{"formula": "hydroxylated monoclinic ZrO₂(1̄11) surface (4.5 bridging OH/nm²)", "case": "F atom (bonded to Zr of the surface) of intact adsorbed ClF3, coverage 0.75 × 10¹⁴ cm⁻²", "xc": "r²SCAN+rVV10", "remark": "at best metastable, as a reacted form is lower", "bond length F-Zr (to the surface) [Å]": 2.15, "height above the adsorbate-free surface's top heavy atom [Å]": 0.6}